First-principles data

Q: What does r2SCAN give for Zn replacing Ta in LiNbO3-type lithium metatantalate?
A: The number of unpaired electrons in the -2 charge state is 1 and the number of unpaired electrons in the -3 charge state is 0.0.

Q: What does B2GP-PLYP-D3(BJ)//ωB97X-D3(BJ) give for the dissociation of an isolated AuCl(NH₃) molecule into Au(NH₃) and Cl⁻ upon capture of a free electron (remark: not checked against measurements)?
A: The thermochemical threshold Eth(0 K) is 0.84 eV.

Task: estimate the r2SCAN with a full core hole result for an O atom (neighbours Zn at 2.05 Å (which has 4 O), In at 2.16 Å (5 O), In at 2.32 Å (5 O), In at 2.32 Å (5 O)) in amorphous In-Ga-Zn oxide (In:Ga:Zn = 2:1:2) (defect-free, quenched sample 1, 1 eV broadening, energy scale calibrated to ZnO's measured peak) (remark: such values missed their lab check; a learned potential made the glass).
Answer: O K-edge absorption onset at a cross section of 0.25 Mb 530.99 eV, O K-edge XAS centroid (528–548 eV) 538.29 eV, X-ray absorption peak energy Ep (O K edge, 1st of 5 peaks) 532.7 eV, absorption peak position E_peak at the O K edge (peak 2 of 5) 535.6 eV, energy of the 3rd of 5 peaks in the O K-edge XAS spectrum 538.3 eV and O K-edge XAS peak position (4th of 5 peaks) 540.5 eV

Q: What does LAK on r2SCAN geometries give for an O atom (neighbours Zn at 1.87 Å (which has 4 O), Zn at 1.87 Å (3 O), In at 2.05 Å (5 O); 2.54 Å from the defect) at an O vacancy (charge +2; the missing O was bonded to 1 In, 1 Ga and 1 Zn; nearest metals In at 2.1 Å, Zn at 2.2 Å, Ga at 2.4 Å, Zn at 2.9 Å and Zn at 3.0 Å) in glassy InGaZnO₄ (remark: such values missed their lab check; a learned potential made the glass)?
A: The ¹⁷O quadrupolar coupling constant C_Q is 4.90 MHz and the asymmetry parameter of the nuclear quadrupole interaction is 0.25.

Q: What does PBE0-D3(BJ)//ωB97X-D3(BJ) give for the gas-phase dissociative ionization e⁻ + TaO2Br → TaOBr⁺ + O + 2 e⁻ (remark: not checked against measurements)?
A: The thermochemical threshold Eth(0 K) is 14.63 eV.

Task: estimate the r2SCAN+rVV10 result for an SnS-type monolayer of SnS (at +4% biaxial strain, relaxed from a polar start) (remark: not checked against measurements).
Answer: valence-band maximum (VBM) at Γ vs. vacuum above the slab -5.148 eV and conduction band minimum relative to the vacuum above (at 0.78 of the way from Γ to X) -3.110 eV

Task: estimate the rev-vdW-DF2 result for CHCOH* → CCOH* + H* on Ru(10-11).
Answer: C-H bond length in the transition state (breaking bond) 1.52 Å, abs(ν_imag) at the TS, rigid slab 846 1/cm, net Bader charge on the adsorbate in the activated complex -0.60 e and ZPE(TS) − ZPE(reactant state) -0.14 eV

Task: estimate the rev-vdW-DF2 result for SiH₂CH₂CHCH₂(ads) → SiHCH₂CHCH₂(ads) + H(ads) on CoSi₂(110) with mixed Co/Si termination (remark: not checked against measurements; the surface itself rearranges).
Answer: energy change of the surface reaction, each species adsorbed on its own 0.03 eV

Q: What does HSE06 + Boltzmann transport with a constant mean free path give for Zr5Ni4Al (space group P4/m) (r2SCAN structure) (remark: the same calculation in r2SCAN missed its lab check)?
A: The apparent charge-carrier density from the modulus of the mean Hall constant at 295 K is 1.29 ×10²² cm⁻³ and the ratio of Hall mobility to mean free path (in nm) at 295 K is 2.07 cm²/(V s).

Task: estimate the r2SCAN on r2SCAN+rVV10 geometries result for a C atom (in CH3In; bonded to 3 H and In) of reacted InMe3 (split into CH3In (on Cu) and 2 × CH3 (on Cu)) on bare (111)-oriented copper surface (at a coverage of 1.14/nm²) (remark: other products may be lower).
Answer: C Bader charge (ground state) -0.34 e

Q: What does r2SCAN on r2SCAN+rVV10 geometries give for a surface O atom (bonded to Si, and to Si of the adsorbate; level with the adsorbate-free surface's top heavy atom) beside the adsorbed product of the step O-SiMe2(NMe2)* + H2O2 → O-SiMe2(OOH)* + HNMe2 (earlier: SiMe2(NMe2)2 binds at O-H and loses NMe2 as HNMe2) on α-cristobalite SiO₂(101) slab with single (Q3) silanols at a coverage of 4.9 nm⁻² (at a coverage of 0.61/nm²) (remark: the product may have lower forms)?
A: The O Bader charge (ground state) is -1.63 e and the final-state partial charge on O from Bader analysis, including the charge of the core hole is -0.91 e.

Q: What does B3LYP-D4/C-PCM with no outer waters give for the aqueous [In(C₅H₇O₂)(OH)(H₂O)₃]⁺ ion (octahedral, singlet, ligand bound by 2 carbonyl O; ligand, in any protonation state: acetylacetonate)?
A: The shortest bond length from In to the ligand's carbonyl O is 2.139 Å, the longest bond length from In to the ligand's carbonyl O is 2.153 Å, the d(In–OH) is 2.050 Å, the shortest indium–water bond length is 2.285 Å and the largest In–Ow bond distance is 2.291 Å.